First-principles data

| formula | system | functional | remark | N_contacts/A for Sc(film)–Pt(electrode) [per nm²] | shortest contact distance between film Sc and electrode Pt atoms [angstrom] | mean contact distance between the film's scandium and the electrode's platinum atoms [angstrom] |
|---|---|---|---|---|---|---|
| wurtzite Al0.67Sc0.33N(0001) thin-film capacitor with its top and bottom Pt(111) electrodes shorted together | 8 cation planes thick, ordered alloy with zigzag chains of the rarer cation, fcc Pt strained to fit the film, abrupt single-domain model, with Sc in place of all the outermost cations at its top interface, polarized toward the top interface, at the interface that the polarization points toward | r2SCAN+rVV10 | not checked against measurements | 28.9 | 2.70 | 3.04 |